Task: estimate the MACE-MPA-0 (machine-learned potential) result for ordered In0.5Ga0.5Se (space group P4/mmm).
Answer: shear modulus (Hill average) 22.34 GPa, Young's modulus (Hill average) 58.12 GPa, elastic constant C11 74.88 GPa, elastic constant C12 41.44 GPa, elastic constant C13 27.22 GPa and elastic constant C33 96.77 GPa

Task: estimate the DFT-PBEsol result for ordered MnS0.5Te0.5 (space group R-3m) (uniaxially strained by -2.4% along [0001]).
Answer: mean transverse strain 0.517 %

Q: What does DFT-PBEsol give for TaAl (space group P4/mmm)?
A: The elastic constant C44 is 115.0 GPa.

Task: estimate the DFT (LDA) result for SrCuNiAs2 (space group I-4m2) (under uniaxial strain of +3% in the [100] direction, other dimensions fixed).
Answer: density of states at the Fermi level 0.397 states/eV per atom